Calculated properties

Compound & Space group & Case & Theory & Result \\
\hline
CaNiP2O7 & P-1, No. 2 & at 300 K & r2SCAN+U & lattice thermal conductivity along the a axis 2.2 W m⁻¹ K⁻¹; lattice thermal conductivity along the b axis 2.6 W m⁻¹ K⁻¹; κL,c 1.9 W m⁻¹ K⁻¹ \\
ordered Rb2Mg0.5Cd0.5Pb & C2/m, No. 12 & at 300 K & r2SCAN & cubic anharmonic force as a percentage of the harmonic force at classical thermal displacements 27; four-phonon scattering as a percentage of all scattering of heat-carrying phonons 13; coherence contribution to lattice thermal conductivity in percent 11 \\